Simulation summary

compound	symmetry	system	method	remark	result
chromium hydride CrH₂	I4/mmm, No. 139	(1 1 0)-oriented surface, outermost layer a half-occupied layer of H, subsurface Cr	r2SCAN meta-GGA	-	sphere-integrated magnetisation of the outermost chromium atoms 2.52 Bohr magnetons
yttrium molybdenum oxide YMoO₄	C2/c, No. 15	(0 1 0)-oriented surface, outermost layer 2 O, subsurface Y	r2SCAN+U	-	sphere-integrated magnetisation of the outermost molybdenum atoms 0.45 Bohr magnetons
Ba₂Ag(PO₄)₂	C2/m, No. 12	(1 0 0)-oriented surface, outermost layer a half-occupied layer of Ag, subsurface O	r2SCAN meta-GGA	-	sphere-integrated magnetisation of the outermost silver atoms 0.33 Bohr magnetons
copper iridium oxide CuIr₂O₆	P4₂/mnm, No. 136	(1 0 0)-oriented surface, outermost layer 3 O, subsurface CuIr₂	r2SCAN meta-GGA	-	sphere-integrated magnetisation of the outermost copper atoms 0.57 Bohr magnetons
calcium manganese oxide Ca₅MnO₆	C2/m, No. 12	(2 0 1)-oriented surface, outermost layer a half-occupied layer of Mn, subsurface O	r2SCAN+U	-	sphere-integrated magnetisation of the outermost manganese atoms 3.81 Bohr magnetons
intermetallic LaMgFe₂Al₇	Pbam, No. 55	(1 0 0)-oriented surface, outermost layer Al, subsurface Mg	r2SCAN meta-GGA	-	sphere-integrated magnetisation of the outermost iron atoms 2.10 Bohr magnetons
barium neodymium cobalt oxide BaNd₂CoO₅	Immm, No. 71	(0 1 1)-oriented surface, outermost layer a half-occupied layer of Ba, subsurface O	r2SCAN+U	4f moments left out	sphere-integrated magnetisation of the outermost cobalt atoms 2.46 Bohr magnetons
ScCoSi	Pnma	(101) surface, ending in ScSi over Sc	r2SCAN meta-GGA	-	sphere-integrated magnetisation of the outermost cobalt atoms 0.80 Bohr magnetons
Mn₅SiB₂	I4/mcm, No. 140	(0 0 1)-oriented surface, outermost layer a half-occupied layer of Si, subsurface 2 Mn	r2SCAN meta-GGA	-	sphere-integrated magnetisation of the outermost manganese atoms 3.01 Bohr magnetons
calcium iron fluoride CaFeF₅	P2₁/c, No. 14	(1 0 4̄)-oriented surface, outermost layer 2 F, subsurface CaFeF	r2SCAN+U	-	sphere-integrated magnetisation of the outermost iron atoms 3.97 Bohr magnetons
barium copper oxide BaCu₃O₄	Cmmm, No. 65	(0 0 1)-oriented surface, outermost layer a half-occupied layer of Ba, subsurface Cu₃O₄	r2SCAN meta-GGA	-	sphere-integrated magnetisation of the outermost copper atoms 0.54 Bohr magnetons
intermetallic Sc₆FeGa₂	P6̄2m, No. 189	(101̄0)-oriented surface, outermost layer Sc, subsurface Ga	r2SCAN meta-GGA	-	sphere-integrated magnetisation of the outermost iron atoms 2.09 Bohr magnetons
spinel MnFe₂O₄	Fd3̄m, No. 227	(1 0 0)-oriented surface, outermost layer a half-occupied layer of Mn, subsurface 2 O	r2SCAN+U	-	sphere-integrated magnetisation of the outermost manganese atoms 3.92 Bohr magnetons; sphere-integrated magnetisation of the outermost iron atoms 3.84 Bohr magnetons
BaFe₂(P₂O₇)F₂	Pmmn, No. 59	(1 0 0)-oriented surface, outermost layer a half-occupied layer of Fe, subsurface 2 O	r2SCAN+U	-	sphere-integrated magnetisation of the outermost iron atoms 3.35 Bohr magnetons
barium chromium oxide Ba₂CrO₄	Pnma, No. 62	(1 0 0)-oriented surface, outermost layer Ba, subsurface 3 O, Cr and BaO	r2SCAN+U	-	sphere-integrated magnetisation of the outermost chromium atoms 1.47 Bohr magnetons
calcium vanadium oxide Ca₂V₃O₈	C2/m, No. 12	(1 0 0)-oriented surface, outermost layer Ca, subsurface 4 O	r2SCAN+U	-	sphere-integrated magnetisation of the outermost vanadium atoms 0.79 Bohr magnetons
ordered HfCoIrGa₀.₅Al₀.₅	P4̄m2, No. 115	(0 0 1)-oriented surface, outermost layer a half-occupied layer of HfGa, subsurface CoIr	r2SCAN meta-GGA	-	sphere-integrated magnetisation of the outermost cobalt atoms 1.58 Bohr magnetons
zinc manganese oxide ZnMn₂O₄	I4₁/amd, No. 141	(1 0 1)-oriented surface, outermost layer a half-occupied layer of Mn, subsurface Zn	r2SCAN+U	-	sphere-integrated magnetisation of the outermost manganese atoms 3.88 Bohr magnetons
iron chromium selenide FeCr₂Se₄	C2/m, No. 12	(1 1 0)-oriented surface, outermost layer a half-occupied layer of Fe, subsurface Se	r2SCAN meta-GGA	-	sphere-integrated magnetisation of the outermost iron atoms 3.30 Bohr magnetons; sphere-integrated magnetisation of the outermost chromium atoms 2.95 Bohr magnetons
gallium molybdenum fluoride GaMoF₆	R3̄, No. 148	(101̄4)-oriented surface, outermost layer F, subsurface F and GaMoF₂	r2SCAN+U	-	sphere-integrated magnetisation of the outermost molybdenum atoms 1.53 Bohr magnetons
intermetallic Ni₅Pt₃	Cmmm, No. 65	(2 2 1)-oriented surface, outermost layer Ni₅Pt₃, subsurface Ni₅Pt₃	r2SCAN meta-GGA	-	sphere-integrated magnetisation of the outermost platinum atoms 0.34 Bohr magnetons; sphere-integrated magnetisation of the outermost nickel atoms 1.02 Bohr magnetons
nickel scandium chloride NiSc₇Cl₁₂	R3̄, No. 148	(314̄2)-oriented surface, outermost layer Sc, subsurface NiSc₅Cl₁₂	r2SCAN meta-GGA	-	sphere-integrated magnetisation of the outermost scandium atoms 0.26 Bohr magnetons
Hf2Cr2C3	C2/m	(31-1) surface, ending in Cr over Hf2C3	r2SCAN meta-GGA	-	sphere-integrated magnetisation of the outermost chromium atoms 1.94 Bohr magnetons
lanthanum chromium selenide LaCrSe₃	Pnma, No. 62	(0 0 1)-oriented surface, outermost layer Se, subsurface La	r2SCAN meta-GGA	-	sphere-integrated magnetisation of the outermost chromium atoms 2.99 Bohr magnetons
CoPO₃F·3H₂O	P1̄, No. 2	(1 0 1)-oriented surface, outermost layer O, subsurface FH	r2SCAN+U+rVV10	-	sphere-integrated magnetisation of the outermost cobalt atoms 2.62 Bohr magnetons
FeSnRuO6	P42nm	(110) surface, ending in 3 O over Fe2Sn2Ru2O6	r2SCAN meta-GGA	-	sphere-integrated magnetisation of the outermost ruthenium atoms 1.17 Bohr magnetons
iron titanium sulfide FeTi₃S₆	P3̄1c, No. 163	(101̄0)-oriented surface, outermost layer a half-occupied layer of Fe₂S₄, subsurface Ti₃S₄	r2SCAN meta-GGA	-	sphere-integrated magnetisation of the outermost iron atoms 3.04 Bohr magnetons
intermetallic Cr₃Pt	Pm3̄n, No. 223	(1 0 0)-oriented surface, outermost layer a half-occupied layer of Cr, subsurface Cr₂Pt	r2SCAN meta-GGA	-	sphere-integrated magnetisation of the outermost chromium atoms 3.53 Bohr magnetons
intermetallic Mn₂Ga₅	P4/mbm, No. 127	(3 1 0)-oriented surface, outermost layer Ga, subsurface Mn	r2SCAN meta-GGA	-	sphere-integrated magnetisation of the outermost manganese atoms 3.72 Bohr magnetons
iron silicide Fe₅Si₃	Im3̄m, No. 229	(2 1 1)-oriented surface, outermost layer a half-occupied layer of Fe₂Si₂, subsurface Fe₃Si	r2SCAN meta-GGA	-	sphere-integrated magnetisation of the outermost iron atoms 2.55 Bohr magnetons
iron aluminum boride Fe₂AlB₂	Cmmm, No. 65	(0 1 0)-oriented surface, outermost layer a half-occupied layer of Al, subsurface Fe	r2SCAN meta-GGA	-	sphere-integrated magnetisation of the outermost iron atoms 1.78 Bohr magnetons
cobalt palladium platinum oxide CoPdPt₂O₆	Cmmm, No. 65	(0 2 1)-oriented surface, outermost layer 2 O, subsurface O	r2SCAN+U	-	sphere-integrated magnetisation of the outermost cobalt atoms 2.62 Bohr magnetons